First-principles data

Task: estimate the r2SCAN+rVV10 result for rhombohedral AgBi₂Te₄ (space group R3̄m, no. 166) (orbitals: Ag Bi Te).
Answer: relative contribution of silver s orbitals to the Fermi-level density of states of an unsupported layer 0.00 %, Ag d contribution to the monolayer DOS at the Fermi level 7 %, relative contribution of bismuth s orbitals to the Fermi-level density of states of an unsupported layer 5 %, proportion of bismuth p states in the Fermi-level density of states of the isolated monolayer 3 %, relative contribution of tellurium s orbitals to the Fermi-level density of states of an unsupported layer 1 % and proportion of tellurium p states in the Fermi-level density of states of the isolated monolayer 82 %